Simulation summary

[EAM (force field)] Cu6NiPt(0 1 0) slab (space group C2/m), thickness t = 3.6 Å: surface energy σ = 1.91 J m⁻²
[HSEsol] scandium(III) telluride(0 1 0) slab (space group C2/m), thickness t = 18.2 Å (remark: doubtful: it includes the strain energy of another functional's geometry): surface energy σ = 0.40 J m⁻²
[DFT (LDA)] LaSiZn(1 0 0) slab (space group I-4m2), thickness t = 6.3 Å (remark: doubtful: it includes the strain energy of another functional's geometry): surface energy σ = 1.42 J m⁻²
[N12] OSrTeZn(11-20) slab (space group P6_3mc), thickness t = 10.4 Å (remark: doubtful: it includes the strain energy of another functional's geometry): surface energy σ = 0.37 J m⁻²
[MS1] Pt7V(1 0 0) slab (space group I4/mmm), thickness t = 9.7 Å (remark: doubtful: it includes the strain energy of another functional's geometry): surface energy σ = 2.38 J m⁻²
[DFT-PBEsol] Cu5Pt4(1 0 0) slab (space group I4/mmm), thickness t = 15.8 Å: surface energy σ = 2.15 J m⁻²
[hybrid DFT (HSE06)] CoNi5(0 1 0) slab (space group Cmmm), thickness t = 10.4 Å (remark: doubtful: it includes the strain energy of another functional's geometry): surface energy σ = 1.99 J m⁻²
[DFT-PBEsol] Au2BaCa(1 1 0) slab (space group Fm-3m), thickness t = 10.7 Å: surface energy σ = 0.42 J m⁻²